Calculated properties

Formula, Space group, Method, Result
Zr4CN3, R-3m, r2SCAN meta-GGA, bare intraband plasma frequency ħω_p 6.98 eV; minimum Drude plasma frequency over polarization directions 5.99 eV; lowest-energy plasmon 15.23 eV; −ε′/ε″ (633 nm) 4.8; solar energy absorption of an opaque layer 25 %; visible light transmittance of a 10 nm film 77 %
PtSc₆S₄, "Cmcm, no. 63", r2SCAN meta-GGA, bare intraband plasma frequency ħω_p 2.49 eV; minimum Drude plasma frequency over polarization directions 1.86 eV; lowest-energy plasmon 18.13 eV; −ε′/ε″ (633 nm) 0.44; solar energy absorption of an opaque layer 45 %; visible light transmittance of a 10 nm film 48 %
CuZn₁₅, "P6̄m2, no. 187", r2SCAN meta-GGA, bare intraband plasma frequency ħω_p 7.44 eV; minimum Drude plasma frequency over polarization directions 7.03 eV; lowest-energy plasmon 12.64 eV; −ε′/ε″ (633 nm) 0.35; solar energy absorption of an opaque layer 24 %; visible light transmittance of a 10 nm film 6 %
YTiIr₂, "Fm3̄m, no. 225", r2SCAN meta-GGA, bare intraband plasma frequency ħω_p 4.63 eV; lowest-energy plasmon 13.22 eV; −ε′/ε″ (633 nm) 0.35; solar energy absorption of an opaque layer 40 %; visible light transmittance of a 10 nm film 34 %; mean imaginary part of the interband dielectric function from 800 to 2500 nm 44
HfGa₂Al₃, "P4̄m2, no. 115", r2SCAN meta-GGA, bare intraband plasma frequency ħω_p 4.92 eV; minimum Drude plasma frequency over polarization directions 4.12 eV; lowest-energy plasmon 15.34 eV; solar energy absorption of an opaque layer 38 %; visible light transmittance of a 10 nm film 15 %; width of the energy range where the principal components of Re ε differ in sign 0.00 eV
BaIn₅, "P6/mmm, no. 191", r2SCAN meta-GGA, bare intraband plasma frequency ħω_p 5.50 eV; minimum Drude plasma frequency over polarization directions 3.36 eV; lowest-energy plasmon 10.50 eV; −ε′/ε″ (633 nm) 1.2; solar energy absorption of an opaque layer 25 %; visible light transmittance of a 10 nm film 23 %
Sr2PdPt3Al4, P-4m2, r2SCAN meta-GGA, bare intraband plasma frequency ħω_p 4.61 eV; minimum Drude plasma frequency over polarization directions 3.45 eV; lowest-energy plasmon 12.16 eV; −ε′/ε″ (633 nm) 0.82; solar energy absorption of an opaque layer 31 %; visible light transmittance of a 10 nm film 34 %
Hf₂CuSi₂, "C2/m, no. 12", r2SCAN meta-GGA, bare intraband plasma frequency ħω_p 3.56 eV; minimum Drude plasma frequency over polarization directions 3.22 eV; lowest-energy plasmon 18.53 eV; solar energy absorption of an opaque layer 48 %; visible light transmittance of a 10 nm film 24 %; width of the energy range where the principal components of Re ε differ in sign 0.00 eV
Y₅Ir₂Ge, "I4/mcm, no. 140", r2SCAN meta-GGA, bare intraband plasma frequency ħω_p 2.41 eV; lowest-energy plasmon 13.48 eV; solar energy absorption of an opaque layer 46 %; visible light transmittance of a 10 nm film 25 %; width of the energy range where the principal components of Re ε differ in sign 0.00 eV; mean imaginary part of the interband dielectric function from 800 to 2500 nm 33
CaPdPtGa₂, "P4/nmm, no. 129", r2SCAN meta-GGA, bare intraband plasma frequency ħω_p 4.28 eV; minimum Drude plasma frequency over polarization directions 3.72 eV; lowest-energy plasmon 13.68 eV; −ε′/ε″ (633 nm) 0.89; solar energy absorption of an opaque layer 31 %; visible light transmittance of a 10 nm film 34 %
Y2RhSi3, P6/mmm, r2SCAN meta-GGA, bare intraband plasma frequency ħω_p 3.56 eV; minimum Drude plasma frequency over polarization directions 3.33 eV; lowest-energy plasmon 16.64 eV; solar energy absorption of an opaque layer 49 %; visible light transmittance of a 10 nm film 26 %; width of the energy range where the principal components of Re ε differ in sign 0.00 eV
ordered AuTe₀.₅Se₀.₅, "Cm, no. 8", r²SCAN+rVV10, bare intraband plasma frequency ħω_p 2.30 eV; minimum Drude plasma frequency over polarization directions 1.29 eV; lowest-energy plasmon 11.44 eV; interband absorption edge 0.79 eV; solar energy absorption of an opaque layer 53 %; visible light transmittance of a 10 nm film 29 %
SrAu₄Al₈Si, "P4mm, no. 99", r2SCAN meta-GGA, bare intraband plasma frequency ħω_p 4.63 eV; minimum Drude plasma frequency over polarization directions 2.61 eV; lowest-energy plasmon 15.21 eV; −ε′/ε″ (633 nm) 0.09; solar energy absorption of an opaque layer 40 %; visible light transmittance of a 10 nm film 46 %
Hf₄CN₃, "R3̄m, no. 166", r2SCAN meta-GGA, bare intraband plasma frequency ħω_p 7.44 eV; minimum Drude plasma frequency over polarization directions 6.33 eV; lowest-energy plasmon 19.30 eV; −ε′/ε″ (633 nm) 6.1; solar energy absorption of an opaque layer 20 %; visible light transmittance of a 10 nm film 73 %
CaPd₂Bi₃, "Pmc2₁, no. 26", r²SCAN+rVV10, bare intraband plasma frequency ħω_p 3.00 eV; minimum Drude plasma frequency over polarization directions 2.49 eV; lowest-energy plasmon 12.24 eV; −ε′/ε″ (633 nm) 0.32; solar energy absorption of an opaque layer 38 %; visible light transmittance of a 10 nm film 24 %
YRhGa₄Al, "P4/mmm, no. 123", r2SCAN meta-GGA, bare intraband plasma frequency ħω_p 5.24 eV; minimum Drude plasma frequency over polarization directions 4.44 eV; lowest-energy plasmon 14.62 eV; solar energy absorption of an opaque layer 40 %; visible light transmittance of a 10 nm film 21 %; width of the energy range where the principal components of Re ε differ in sign 0.00 eV
LaCuGa₅, "P4/mmm, no. 123", r2SCAN meta-GGA, bare intraband plasma frequency ħω_p 5.85 eV; minimum Drude plasma frequency over polarization directions 5.16 eV; lowest-energy plasmon 13.70 eV; −ε′/ε″ (633 nm) 0.59; solar energy absorption of an opaque layer 27 %; visible light transmittance of a 10 nm film 16 %
Cu2Al, I4/mmm, r2SCAN meta-GGA, bare intraband plasma frequency ħω_p 7.78 eV; minimum Drude plasma frequency over polarization directions 6.48 eV; lowest-energy plasmon 15.99 eV; −ε′/ε″ (633 nm) 0.85; solar energy absorption of an opaque layer 28 %; visible light transmittance of a 10 nm film 39 %
Sc₅Sb₄Se, "Immm, no. 71", r2SCAN meta-GGA, bare intraband plasma frequency ħω_p 3.05 eV; minimum Drude plasma frequency over polarization directions 2.78 eV; lowest-energy plasmon 16.12 eV; solar energy absorption of an opaque layer 58 %; visible light transmittance of a 10 nm film 31 %; width of the energy range where the principal components of Re ε differ in sign 0.00 eV
Ti₃Ni₃Rh, "P6₃/m, no. 176", r2SCAN meta-GGA, bare intraband plasma frequency ħω_p 2.43 eV; minimum Drude plasma frequency over polarization directions 2.06 eV; lowest-energy plasmon 11.53 eV; solar energy absorption of an opaque layer 42 %; visible light transmittance of a 10 nm film 14 %; width of the energy range where the principal components of Re ε differ in sign 0.00 eV
La2Pt2Cu, Immm, r2SCAN meta-GGA, bare intraband plasma frequency ħω_p 3.78 eV; minimum Drude plasma frequency over polarization directions 3.27 eV; lowest-energy plasmon 11.83 eV; solar energy absorption of an opaque layer 46 %; visible light transmittance of a 10 nm film 30 %; width of the energy range where the principal components of Re ε differ in sign 0.00 eV
Ca₂PdN, "Cmcm, no. 63", r2SCAN meta-GGA, bare intraband plasma frequency ħω_p 2.83 eV; minimum Drude plasma frequency over polarization directions 0.88 eV; lowest-energy plasmon 10.14 eV; solar energy absorption of an opaque layer 62 %; visible light transmittance of a 10 nm film 42 %; width of the energy range where the principal components of Re ε differ in sign 0.44 eV
ZrPdPtZn, I-4m2, r2SCAN meta-GGA, bare intraband plasma frequency ħω_p 2.47 eV; minimum Drude plasma frequency over polarization directions 1.72 eV; lowest-energy plasmon 13.14 eV; solar energy absorption of an opaque layer 45 %; visible light transmittance of a 10 nm film 20 %; width of the energy range where the principal components of Re ε differ in sign 0.00 eV
Y₅Ga₂Sb, "I4/mcm, no. 140", r2SCAN meta-GGA, bare intraband plasma frequency ħω_p 2.18 eV; minimum Drude plasma frequency over polarization directions 1.99 eV; lowest-energy plasmon 13.76 eV; −ε′/ε″ (633 nm) 0.09; solar energy absorption of an opaque layer 50 %; visible light transmittance of a 10 nm film 37 %
SrPd₄Au₂, "I4/mmm, no. 139", r2SCAN meta-GGA, bare intraband plasma frequency ħω_p 3.80 eV; minimum Drude plasma frequency over polarization directions 3.33 eV; lowest-energy plasmon 23.90 eV; −ε′/ε″ (633 nm) 0.16; solar energy absorption of an opaque layer 43 %; visible light transmittance of a 10 nm film 31 %
Zr₆RhPd, "R3̄, no. 148", r2SCAN meta-GGA, bare intraband plasma frequency ħω_p 3.27 eV; lowest-energy plasmon 15.61 eV; −ε′/ε″ (633 nm) 0.30; solar energy absorption of an opaque layer 34 %; visible light transmittance of a 10 nm film 17 %; width of the energy range where the principal components of Re ε differ in sign 0.00 eV
BaSr2CaCu, P4/mmm, r2SCAN meta-GGA, bare intraband plasma frequency ħω_p 2.59 eV; minimum Drude plasma frequency over polarization directions 2.49 eV; lowest-energy plasmon 4.26 eV; spectral width of the transmission window above the plasmon 0.00 eV; −ε′/ε″ (633 nm) 0.71; solar energy absorption of an opaque layer 38 %
Ag₇As, "Fm3̄m, no. 225", r2SCAN meta-GGA, bare intraband plasma frequency ħω_p 6.06 eV; −ε′/ε″ (633 nm) 1.2; solar energy absorption of an opaque layer 25 %; visible light transmittance of a 10 nm film 30 %; mean imaginary part of the interband dielectric function from 800 to 2500 nm 48
Sc₃PdPtIn₃, "P6̄, no. 174", r2SCAN meta-GGA, bare intraband plasma frequency ħω_p 3.92 eV; minimum Drude plasma frequency over polarization directions 2.94 eV; lowest-energy plasmon 12.36 eV; −ε′/ε″ (633 nm) 0.33; solar energy absorption of an opaque layer 39 %; visible light transmittance of a 10 nm film 27 %
BaIrPdIn2, P4/nmm, r2SCAN meta-GGA, bare intraband plasma frequency ħω_p 4.02 eV; minimum Drude plasma frequency over polarization directions 3.00 eV; lowest-energy plasmon 10.51 eV; −ε′/ε″ (633 nm) 0.36; solar energy absorption of an opaque layer 39 %; visible light transmittance of a 10 nm film 31 %
HoIrSn, "P6̄2m, no. 189", r2SCAN meta-GGA, bare intraband plasma frequency ħω_p 3.54 eV; minimum Drude plasma frequency over polarization directions 2.90 eV; lowest-energy plasmon 16.14 eV; solar energy absorption of an opaque layer 50 %; visible light transmittance of a 10 nm film 29 %; width of the energy range where the principal components of Re ε differ in sign 0.00 eV
Sn₂SbTe₄, "Cmmm, no. 65", r²SCAN+rVV10, bare intraband plasma frequency ħω_p 3.24 eV; minimum Drude plasma frequency over polarization directions 2.79 eV; lowest-energy plasmon 6.29 eV; solar energy absorption of an opaque layer 43 %; visible light transmittance of a 10 nm film 12 %; width of the energy range where the principal components of Re ε differ in sign 0.01 eV